DFT results

crystal	space group	method	calculated electronic band gap [eV]
rhombohedral AgMnTe3	R-3, no. 148	HSE06	0.0
triclinic Sr3Ga4O9	P-1, no. 2	GW (G0W0 from r²SCAN)	5.5